Crystal & Case & Theory & Remark & Work function (2.0 per nm²) [eV] & Mean Bader charge per adsorbate (2.0 per nm²) [e] & Work function (2.6 per nm²) [eV] & Mean Bader charge per adsorbate (2.6 per nm²) [e] & Work function (3.3 per nm²) [eV] & Mean Bader charge per adsorbate (3.3 per nm²) [e] \\
\hline
adlayer of TaCp on Si-terminated TaSi2(10-12) & surface cell area 1.53 nm² & rev-vdW-DF2 & the surface itself rearranges & 3.85 & 0.60 & 3.84 & 0.55 & 3.77 & 0.49 \\